Calculated properties

free pair of neutral germanium and rhodium atoms, spin treatment: unrestricted, state: lowest found by scalar-relativistic r²SCAN → net number of unpaired spins (0.3 Å apart) 1, net number of unpaired spins (0.35 Å apart) 1, net number of unpaired spins (0.4 Å apart) 1, net number of unpaired spins (0.45 Å apart) 1, net number of unpaired spins (0.5 Å apart) 3, net number of unpaired spins (0.6 Å apart) 1
zinc-blende Si<sub>0.5</sub>Ge<sub>0.5</sub>, B at an interstitial site, an ordered alloy, charge 0, spin 1/2, about Cs symmetry, nucleus: Si with 4 Ge at 2.37 to 2.40 Å, 5.5 Å from the atom with the most spin, mean of 2 alike by PBEsol on HSE06 geometries (remark: this charge is never the stable one) → net spin on the atom (in its Voronoi cell) 0.014 electrons
interstitial H2O (molecular or as 2 OH) in a-In-Ga-Zn-O with In:Ga:Zn = 1:2:1, charge 0, as two hydroxyls, with O bonded to In at 2.12 Å, In at 2.13 Å, and O bonded to Ga at 1.92 Å, Ga at 1.99 Å by r²SCAN (remark: a learned potential made the glass) → highest harmonic wavenumber of the defect's atoms, with the host held 3391 cm-1, mean Bader charge of that O -1.29 e
aqueous conversion of [Al(C5H8NO4)(OH)(H2O)4]⁺ (octahedral, singlet, ligand bound by 1 carboxyl O, protonated at amine N) to [Al(C5H7NO4)(H2O)3]⁺ (octahedral, singlet, ligand bound by 1 amine N and 2 carboxyl O), balanced by liquid water; ligand, in any protonation state: L-glutamate by LC-ωPBE-D3(BJ)/SMD//B3LYP-D4 with no outer waters (remark: not checked against measurements) → standard Gibbs energy change at 25 °C -22.6 kJ/mol
a-InGaZnO (In:Ga:Zn = 2:1:3), O atom (neighbours Ga at 1.89 Å (which has 4 O), In at 2.14 Å (5 O), In at 2.24 Å (5 O), In at 2.32 Å (5 O); 2.71 Å from the defect) at interstitial H (charge -1; as H on metal; nearest metals Ga at 1.7 Å, Zn at 2.0 Å, Zn at 2.4 Å, Zn at 2.8 Å and Zn at 3.2 Å) by LAK ΔSCF on r²SCAN geometries (remark: not checked against measurements; a learned potential made the glass; usually not the lowest form at this charge; without the cell's charged background, about 0.2 eV higher per unit of positive charge) → core-level O 1s binding-energy shift (relative to its element's mean in the defect-free film) -0.22 eV
P_Mo defect 0.6 Å beneath the Si-terminated (110) surface of Mo<sub>3</sub>Si, phosphorus relaxes away from the ideal site by r²SCAN+rVV10 on rescaled rev-vdW-DF2 geometries (remark: the same calculation in rev-vdW-DF2 missed its lab check on pure metals) → substitution energy (P taken from gaseous PH3 minus 3/2 H2, Mo returned to solid Mo) 0.69 eV, segregation energy (from the like site 4.1 Å deep, negative if this site is favored) -0.32 eV
AlN(0001) surface terminated by NH<sub>2</sub> on three quarters of the top Al and by NH<sub>3</sub> on the remaining quarter, reaction Mo(PhEt)2 → Mo(PhEt)* + PhEt (Mo(PhEt)2 = bis(ethylbenzene)molybdenum), cell footprint 1.00 nm² by HSE06-D3(BJ)//r²SCAN+rVV10 (remark: not checked against measurements; a structure isn't fully relaxed; its electronic state is in doubt; the polar slab has an unscreened field) → reaction energy (from the separated reactants to the separated products) 1.00 eV
gas-phase dissociative ionization e⁻ + ZrMeF → ZrF + CH3⁺ + 2 e⁻ by B2GP-PLYP-D3(BJ)//ωB97X-D3(BJ) (remark: not checked against measurements; a ground state's spin is unsure; spin-contaminated) → thermochemical threshold energy at 0 K 12.69 eV